PtTeSe on PdSe2 by r²SCAN+rVV10 => binding energy 16.6 meV/Å², spacing 3.15 Å, interface dipole 0.144 eV
MoSeTe on MoS2 by r²SCAN+rVV10 => binding energy 17.7 meV/Å², spacing 3.64 Å, interface dipole -0.134 eV
monolayer PtSeTe stacked on monolayer WSi₂N₄ by r²SCAN+rVV10 => binding energy 16.6 meV/Å², spacing 3.60 Å, interface dipole 0.184 eV
Bi2Te2Se on MgAl2S4 by r²SCAN+rVV10 => binding energy 12.5 meV/Å², spacing 3.63 Å, interface dipole 0.0963 eV
monolayer WSSe stacked on monolayer ZrS₂ by r²SCAN+rVV10 => binding energy 15.9 meV/Å², spacing 3.42 Å, interface dipole -0.122 eV
monolayer Bi₂Te₃ stacked on monolayer phosphorene by r²SCAN+rVV10 => binding energy 16.7 meV/Å², spacing 3.48 Å, interface dipole -0.0457 eV
monolayer HfSe₂ stacked on monolayer MoₓW₁₋ₓS₂ (x = 0.5) by r²SCAN+rVV10 => binding energy 15.6 meV/Å², spacing 3.44 Å, interface dipole 0.00707 eV
monolayer CH stacked on monolayer ZrNBr by r²SCAN+rVV10 (remark: unreliable, as it has next to no gap) => binding energy 13.5 meV/Å², spacing 2.83 Å